First-principles data

r²SCAN run on elemental silicon (Si), substitutional Al dopant, 3.12% Al doping finished: unit-cell edge length a = 5.454 Å, average bond length at the dopant site (4 nearest neighbors) = 2.427 Å, ΔV_atom/V_atom = 0.804 %
GGA-PBE run on monoclinic ordered Ga0.5Al0.5Sb (space group Cm, No. 8) finished: formation energy = -0.2 eV per atom